Computed values

Formula  Space group  Case  Method  Remark  Result  lab value
Mg$_{2}$Cu$_{3}$Zn  P6$_{3}$/mmc  -  r²SCAN  -  net moment 0.00 μB/atom  -
Tl3Te4  I-43d  -  r²SCAN+rVV10  -  density 8.42 g/cm³; energy above competing phases 186 meV/atom; cohesive energy 2.49 eV/atom; states at Fermi level 0.32 per eV per atom  -
Li$_{2}$SnSe$_{2}$Cl$_{2}$  P$\bar{3}$m1  -  r²SCAN with the gap of HSE06, with independent particles  -  film's extinction coefficient k at 193 nm 1.54; film's refractive index n at 193 nm 1.89  -
ZnBiAs  P41212  -  HSE  -  calculated band gap 0.72 eV  -
BiTe$_{4}$  R$\bar{3}$m  -  r²SCAN, from the Fermi surface  -  mean plasma frequency in r2SCAN 6.88 eV  -
Mo$_{5}$Ge$_{2}$As$_{2}$  C2/m  -  r²SCAN  -  logarithmic mean energy of the phonons that couple in r2SCAN 20.8 meV; product of λ and the phonons' mean square energy in r2SCAN 139 meV²  -
SnTa2O6  C2/c  wavelength: 532  HSE06 with independent particles, at long wavelengths  -  long-wave refractive index by independent particles on HSE06's bands 2.22; long-wave birefringence by independent particles on HSE06's bands 0.130  refractive index 2.388 (at 589 nm, least principal value)
BaPdF$_{5}$  C2/c  -  HSE  -  birefringence at 193 nm on HSE06's bands 0.933; refractive index at 193 nm on HSE06's bands 2.04  -
Re$_{2}$SeS$_{3}$  P$\bar{1}$  -  vdW-DF-cx  -  net moment 0.00 μB/atom  -
In18O19  Imm2  temperature: 900, bands: hse06, carriers: electrons, doping: 19  phonons at Γ and the response to a field (r²SCAN)  -  static permittivity, as AMSET was given it 11.0; polar phonon's effective energy 48 meV  -
Li2AuAlAs2  Pna21, #33  -  HSE  -  volume 18.1 Å³/atom  -
AgTe$_{2}$  P$\bar{3}$m1  -  optB86b-vdW  -  net moment 0.00 μB/atom  -
Na$_{2}$SrS$_{2}$  P$\bar{3}$m1  -  HSE  -  net moment 0.00 μB/atom  -
Pt$_{5}$Hf$_{4}$SnS$_{20}$  C2/m  -  G0W0 with spin-orbit coupling  -  calculated band gap 2.04 eV  -
AuAlSnTe$_{4}$  P2/m  -  r²SCAN+rVV10  without scattering by electrons; metallic, and in good metals electrons carry most of the heat; the lattice part leaves out scattering by electrons, so may be too high  lattice thermal conductivity along a at 300 K by the Boltzmann equation in r2SCAN 0.66 W/(m K); lattice thermal conductivity along b at 300 K by the Boltzmann equation in r2SCAN 1.87 W/(m K); lattice thermal conductivity along c at 300 K by the Boltzmann equation in r2SCAN 0.62 W/(m K); mean lattice thermal conductivity with one isotope of each element at 300 K by the Boltzmann equation in r2SCAN 1.08 W/(m K); lattice thermal conductivity in its best direction at 300 K by the Boltzmann equation in r2SCAN 1.87 W/(m K)  -
TaReB$_{4}$  P$\bar{6}$m2  -  r²SCAN, with independent particles  -  film's extinction coefficient k at 193 nm 2.04; film's refractive index n at 193 nm 1.94; thickness for an optical density of 3 at 193 nm 52 nm  -